Calculated properties

optB88-vdW//r2SCAN+rVV10 run on clean TiN(100) surface, HCOOH adsorbed, 1.16 nm² of surface per supercell (remark: not checked against measurements) finished: molecular adsorption energy (negative if bound) = -1.07 eV
TASK run on O vacancy with added N near the amorphous Al2O3/amorphous InGaZnO4 interface, 2.0 Å deep in a-Al2O3, measured from interface 1 (remark: one site in one model; shallow levels aren't counted; includes a wider rearrangement of the stack) finished: equilibrium charge state for EF = E_VBM of a-InGaZnO4 = 3 e, most stable charge state when EF lies at the CBM of a-InGaZnO4 = -1 e
TASK on r2SCAN geometries run on S-substituted SnO2 (P42/mnm, O-site dopant fraction x = 2.08%, N_S = 1.1×10²¹ cm⁻³), periodic array of neutral dopants, at the undoped r2SCAN lattice, site symmetry m, no spin-orbit coupling (remark: not checked against measurements) finished: calculated forbidden energy gap of the dopant-free host = 2.653 eV
ωB97M-V/SMD//B3LYP-D4 with no outer waters run on the aqueous conversion of [In(C2H7NO)(OH)(H2O)3]²⁺ (distorted octahedral, singlet, ligand bound by 1 alcohol OH and 1 amine N, protonated at coordinated alcohol O) to [In(C2H7NO)(OH)(H2O)4]²⁺ (octahedral, singlet, ligand bound by 1 amine N, protonated at alcohol O), balanced by liquid water; ligand, in any protonation state: ethanolamine (remark: not checked against measurements) finished: change in standard Gibbs free energy at 25 °C = 15.1 kJ mol⁻¹
PBE0-D3(BJ)/SMD//B3LYP-D4 run on breaking of the Zr-O bond in a cluster model of ZrO2, Zr(OH)3-OZr(OH)3, on reaction with H3PO4 in the aqueous phase, explicit solvation by 3 further H2O, 1 mol dm⁻³ etchant, mechanism in which the metal first coordinates the new ligand (remark: this method missed its lab check; includes the metal's uptake of water; the metal may hold too few waters; forms with a further bridge, which can be much lower, were left out) finished: relative Gibbs energy of IM3 (bond unbroken, new non-aqua ligand on the metal center, separated reactants = 0, 25 °C) = -89.4 kJ mol⁻¹, Gibbs energy of the fourth intermediate relative to the separated reactants (with the bond whole and a new group other than water on the metal, 25 °C) = -98.7 kJ/mol, ΔG(TS5, Zr-O breaking) at 25 °C relative to separated reactants = -46.7 kJ mol⁻¹, free energy of the product complex with respect to the isolated reactants at 25 °C = -74.7 kJ mol⁻¹
B2GP-PLYP-D3(BJ)//ωB97X-D3(BJ) run on gas-phase EI fragmentation pathway WF4(OH) + e⁻ → [WF4]⁺ + OH + 2e⁻ (remark: not checked against measurements) finished: thermochemical onset at 0 K = 12.97 eV
ωB97M-V//ωB97X-D3(BJ) run on gas-phase reaction HN(CH3)2 + SiH(NH2)3 → H2 + Si(NH2)3(N(CH3)2), second reactant: a molecular model of a hydride on nitride; surface modeled: silicon nitride (remark: not checked against measurements) finished: ΔH of reaction at 298 K = -62.5 kJ mol⁻¹, free enthalpy of reaction ΔrG at 100 °C and 1 bar = -40.2 kJ mol⁻¹, free enthalpy of reaction ΔrG at 200 °C and 1 bar = -34.4 kJ mol⁻¹, free enthalpy of reaction ΔrG at 300 °C and 1 bar = -28.9 kJ mol⁻¹, free enthalpy of reaction ΔrG at 400 °C and 1 bar = -23.7 kJ mol⁻¹
transition-state theory on HSE06-D3(BJ)//r2SCAN+rVV10 run on a-SiO2 with an OH site density of 4.1 sites/nm², tricarbonyl(trimethylenemethane)ruthenium adsorbed on a full inhibitor layer of methanesulfonic acid (bound by MeSO3H + OH* → CH3SO3* + H2O; 3.4 per nm²), less one molecule per cell,, 1.45 nm² of surface per supercell (remark: not checked against measurements; one patch of a glass that a learned potential made; the slab has a lower form; with estimated vibrations) finished: kB T² d ln k_des/dT for molecular desorption at 250 °C = 0.77 eV, log10[k_des,mol (s⁻¹)] at 150 °C = 8.3, log10[k_des,mol (s⁻¹)] at 250 °C = 10.1, log10[k_des,mol (s⁻¹)] at 350 °C = 11.3